{"formula": "ZrB2 (zirconium boride)", "sg": "P6/mmm, #191", "case": "chlorine interstitial, preferred site, Cl with 2 B nearest neighbors, HCl as Cl source and H2 as by-product", "xc": "PBEsol on rescaled r2SCAN geometries", "remark": "not checked against measurements", "E_sol (no ZPE) [eV]": 11.68, "E_sol incl. r2SCAN ZPE [eV]": 11.73}
{"formula": "normal-density amorphous SiO2 generated by bond switching", "case": "one Cl2 molecule, energetically preferred site in one glass model, centered 3.1 Å from the nearest atom of the unperturbed network, closest approach Cl–O at 2.68 Å", "xc": "rev-vdW-DF2 on r2SCAN+rVV10 geometries", "remark": "not checked against measurements; the glass is a bond-switching model", "binding energy of the dissolved species in the host (free gas as zero, negative if bound) [eV]": -0.54}